ordered Mg0.2Cd0.8O in No. 139 was studied in DFT-PBEsol, where its second-order elastic constant C33 equals 218.0 GPa, its second-order elastic constant C44 equals 53.66 GPa, its Voigt-Reuss-Hill Poisson ratio ν_VRH equals 0.334, its speed of sound (longitudinal, polycrystalline) equals 5.414 km s⁻¹, its polycrystalline transverse sound velocity equals 2.701 km s⁻¹ and its Debye temperature from elastic constants equals 390.4 K.
Within DFT-r2SCAN, Ag2CdSiSeTe3 in Cm is found to have a volume per atom of 30.0 Å³/atom.
Fe4As3PSe4 in No. 1 was studied in DFT-PBEsol, where its harmonic mean of the directional hole effective masses equals 1.437 m_0 and its mixing energy relative to FePSe and FeAsSe in the P21/c structure equals 8.052 meV per atom.
The (100) surface plane of AgCu2Al4 intermetallic in No. 107 (d_slab = 5.5 Å) was studied in WC, where its computed band gap equals 0.00 eV.
SrGa2Al intermetallic in No. 62 was studied in SOGGA, where its DOS within ~0.4 eV of E_F equals 0.319 states/eV per atom.
The (010) surface plane of ordered Hf0.5Ti0.5SiO4 in No. 71 (d_slab = 9.4 Å) was studied in DFT-HSE06, where its average nearest-neighbor distance equals 1.783 Å, its film thickness t from the outermost nuclear positions equals 8.828 Å and its minimum interatomic distance equals 1.670 Å.
A (110) film of IrCo2Al (about 7 Å thick, with Cu for the outermost Al) was studied in DFT-HSE06, where its magnetic moment per atom equals 1.15 μB per atom.
Within DFT (LDA), a neutral interstitial hydrogen atom in SrMoGeO5 in No. 15 (periodic cell with 32 atoms) (remark: doubtful: the moment doesn't fit the electron count, so bands are partly filled on this k-mesh) is found to have a total spin magnetic moment of the cell of 7.682 μ_B and a largest local spin magnetic moment μ_spin of 1.779 μ_B.
Within DFT-PBEsol, Ti substituting for Nb (next to 2 As and 4 P) in TaNbAsP in P1 (1 in 12) is found to have a lattice parameter along the a axis of 3.370 Å, a unit-cell edge length b of 3.371 Å, a c-axis lattice parameter of 17.34 Å, an average distance from the impurity site to the 6 nearest atoms of 2.539 Å and a per-atom volume change ΔV/V_0 of -0.152 %.
The (100) surface plane of Zr2AuAg intermetallic in No. 139 (d_slab = 10.6 Å) was studied in DFT-r2SCAN, where its surface energy per unit area equals 1.51 J m⁻².
Within DFT-r2SCAN, a neutral aluminum-on-iron antisite in iron aluminum germanide FeAlGe in No. 107 (periodic cell with 27 atoms) (remark: doubtful: the average over energy may be far from the value at the Fermi level itself, and can even change the other way) is found to have a DOS within ~0.4 eV of E_F of 0.212 states/eV per atom and a spin polarization around the Fermi energy of 59.59 %.
Within PBEsol+DMFT, the cobalt molybdenum arsenide CoMoAs2 in No. 194 is found to have a maximum PM-phase persistent d-shell moment of 0.108 μ_B, a maximum short-time (τ = 0) d-shell moment of 1.758 μ_B and a mass enhancement m*/m of 1.216.
Within DFT (LDA), a nitrogen-on-phosphorus substitution (site 4 of 4) in ordered In0.75Ga0.25P0.5As0.5 in No. 160 (1 in every 12 substituted) is found to have a computed gap between the highest occupied and lowest unoccupied levels of 0.000 eV.
The (100) surface plane of RaAgSF in No. 129 (d_slab = 4.3 Å) was studied in TASK, where its valence band maximum below the vacuum level equals 3.75 eV.
An antimony-on-tellurium substitution in scandium thallium telluride ScTlTe2 in No. 166 (1 in every 14 substituted) was studied in r2SCAN+SOC (remark: doubtful: it includes the strain energy of another functional's geometry), where its ΔE_sub equals 1.36 eV.
A sodium-on-zirconium substitution (site 1 of 2) in ordered Zr0.8Ti0.2C in No. 12 (1 in every 12 substituted) was studied in PET-OMat-S (machine-learned potential), where its ΔE_sub equals 6.60 eV.